compound & symmetry & method & static dielectric constant used in AMSET & effective polar-mode energy E$_{po}$ [meV] \\
\hline
silicon(II) sulfide (SiS) & Cmc2$_1$, no. 36 & phonons at Γ and the response to a field (r²SCAN+rVV10) & 9.8 & 19 \\